crystal & symmetry & functional & remark & result & experiment \\
\hline
InWN$_{3}$ & R$\bar{3}$m & HSE06 & - & computed minimum direct energy gap 2.83 eV & - \\
AlP$_{3}$O$_{6}$F$_{6}$ & R$\bar{3}$c & HSE06 & - & computed minimum direct energy gap 7.93 eV & - \\
MgMo2O4 & Fd-3m & HSE06 & - & computed minimum direct energy gap 2.59 eV & - \\
NaTi(HF$_{2}$)F$_{4}$ & C2/c & HSEsol & - & computed minimum direct energy gap 6.96 eV; mass per unit volume 2.09 g cm⁻³; E$_{hull}$ (compound itself excluded from the hull) 48 meV per atom & - \\
Mn$_{3}$HTe$_{2}$Br & P222$_{1}$ & HSE06+D3 & - & computed minimum direct energy gap 1.30 eV; mass per unit volume 5.16 g cm⁻³ & - \\
NaCaNdF$_{6}$ & P3 & r²SCAN0 & 4f levels left out & computed minimum direct energy gap 11.14 eV & - \\
AlVO$_{2}$(BO$_{3}$) & P$\bar{1}$ & r²SCAN+U & - & computed minimum direct energy gap 0.74 eV & - \\
ZnAl$_{2}$SnO$_{6}$ & P2$_{1}$/c & r²SCAN+rVV10 & - & computed minimum direct energy gap 3.39 eV & - \\
CaBiSiO4Cl & P2/c & HSE06 & - & computed minimum direct energy gap 3.97 eV & - \\
magnesium selenide (MgSe) & F$\bar{4}$3m & r²SCAN+rVV10 & - & computed minimum direct energy gap 2.91 eV & MgSe (zinc blende, F-43m): band gap 4.05 eV (300 K) \\
orthorhombic lanthanum rhodium oxide & - & HSE06 & - & computed minimum direct energy gap 2.15 eV; computed band-gap energy (incl. SOC) 2.14 eV & band gap 1.35 eV, band gap 1.6 eV (perovskite, approximate value) \\
AlNbMoO$_{7}$ & P$\bar{1}$ & r²SCAN+rVV10 & - & computed minimum direct energy gap 3.12 eV & - \\
Tl$_{8}$PbSnTe$_{6}$ & I4/m & HSE06 & - & computed minimum direct energy gap 0.31 eV & - \\
Sc$_{3}$Ga$_{5}$O$_{12}$ & Ia$\bar{3}$d & HSE06 & - & computed minimum direct energy gap 5.45 eV & - \\
zirconium trisulphide (ZrS$_{3}$) & P2$_{1}$/m & HSE06 & - & computed minimum direct energy gap 2.06 eV & smallest direct gap 2.57 eV (ZrSe3 type, single crystal, E perpendicular to b, optical absorption) \\
YSc(BO$_{3}$)$_{2}$ & C2 & HSE06 & - & computed minimum direct energy gap 6.02 eV & - \\
NaLi$_{3}$Hg$_{2}$O$_{4}$ & Pm & HSE06 & - & computed minimum direct energy gap 3.50 eV & - \\
BaZrNbSe$_{5}$ & P$\bar{1}$ & r²SCAN & - & computed minimum direct energy gap 0.44 eV & - \\
Rb$_{3}$CdO$_{2}$(NO$_{3}$) & C2/c & HSE06 & - & computed minimum direct energy gap 2.59 eV; computed band-gap energy (incl. SOC) 2.57 eV & - \\
Ba$_{3}$GaAs$_{3}$ & Pnma & HSEsol & - & computed minimum direct energy gap 1.25 eV; mass per unit volume 5.26 g cm⁻³; E$_{hull}$ (compound itself excluded from the hull) -48 meV per atom & Ba3GaAs3 (orthorhombic): density 5.17 g/cm³ (200 K, calculated from X-ray cell) \\
NiSc2SbO6 & R3 & r²SCAN+U+rVV10 & - & computed minimum direct energy gap 2.98 eV & - \\
ZrV$_{2}$O$_{6}$ & Pca2$_{1}$ & r²SCAN+U & - & computed minimum direct energy gap 0.76 eV & - \\
Ba(O$_{2}$)Cl & P$\bar{4}$m2 & HSE06 & - & computed minimum direct energy gap 2.34 eV; computed band-gap energy (incl. SOC) 2.15 eV & - \\
CaAgSF & P4/nmm & HSE06 & - & computed minimum direct energy gap 2.32 eV & - \\